Simulation summary

SrCu$_{12}$ (C2/m, no. 12)
functional: DFT-PBEsol
DOS within ~0.4 eV of E$_{F}$: 0.328 states/eV per atom

CoPdNi$_{4}$ (C2/m, no. 12)
functional: hybrid DFT (HSE06)
DOS within ~0.4 eV of E$_{F}$: 0.222 states/eV per atom
spin polarization near the Fermi level: -9.39 %
maximum local spin moment: 2.114 μB

ScFeCo2Sb2 (Pmn21)
functional: DFT (r2SCAN)
DOS within ~0.4 eV of E$_{F}$: 0.460 states/eV per atom
spin polarization near the Fermi level: 42.64 %
Hill-averaged shear modulus G$_{H}$: 63.85 GPa
isotropic Young's modulus in the Voigt–Reuss–Hill (VRH) scheme: 162.9 GPa
maximum local spin moment: 3.086 μB
polycrystalline Poisson's ratio ν (Hill average): 0.275

V$_{5}$Mo (P-3m1, no. 164)
functional: hybrid DFT (HSE06)
DOS within ~0.4 eV of E$_{F}$: 0.961 states/eV per atom